First-principles data

Formula; Space group; System; Functional; Remark; Mean outward shift of the defect site's first shell of neighbours [Å]; Largest shift of a host atom [Å]
Zn₅HgSe₃Te₃; Cm; neutral missing Zn atom (site 4 of 5), 36-atom simulation cell; DFT (r2SCAN); -; -0.176; 0.226
ZnBa₂Si₃; Fmmm; neutral missing Si atom (site 2 of 2), 24-atom simulation cell; DFT (r2SCAN); -; 0.091; 0.157
ordered MgS₀.₅Te₀.₅; R3m; neutral missing S atom, 64-atom simulation cell; DFT (r2SCAN); -; -0.066; 0.469
FeCu₃Se₄; P4̄3m; neutral missing Se atom, 32-atom simulation cell; DFT (r2SCAN); -; 0.445; 0.482
Nb₇TaAsP₇; P2; neutral missing Nb atom (site 1 of 5), 32-atom simulation cell; DFT (r2SCAN); -; -0.001; 0.064
HfYSb; P4/nmm; neutral missing Hf atom, 24-atom simulation cell; DFT (r2SCAN); -; -0.046; 0.112
La2RhPdGe4; Pm; neutral Ge vacancy (site 2 of 4), 32-atom cell; DFT (r2SCAN); -; 0.029; 0.135
LaMgNO; Pca2₁; neutral missing O atom, 32-atom simulation cell; DFT (r2SCAN); -; -0.017; 0.076
Cd4S2SeTe; Amm2; neutral Cd-on-Te antisite, 32-atom cell; DFT (r2SCAN); -; -0.069; 0.759
MnSb₄Se₇; C2/m; neutral missing Se atom (next to 1 Mn and 3 Sb), 36-atom simulation cell; DFT (r2SCAN); not the ground state; -0.112; 0.466
RhZrMg₂; C2/m; neutral antisite Rh on the Mg sublattice (12-fold site), 32-atom simulation cell; DFT (r2SCAN); -; -0.107; 0.210
TaRh2Al; I4/mmm; neutral Al vacancy, 32-atom cell; DFT (r2SCAN); -; -0.038; 0.190
Zn₃Cd₄MgS₈; Cm; neutral missing S atom (site 5 of 8), 32-atom simulation cell; hybrid DFT (HSE06); -; -0.238; 0.656
BiZn₂SbO₆; R3̄; neutral missing Zn atom, 40-atom simulation cell; DFT (r2SCAN); -; 0.176; 0.343
GeSi₂; P2/m; neutral missing Si atom (next to 2 Ge and 2 Si), 48-atom simulation cell; DFT (r2SCAN); -; -0.228; 0.482
Nb₂ScBa₃O₉; P3̄m1; neutral missing Nb atom, 30-atom simulation cell; DFT (PBEsol); -; 0.158; 0.253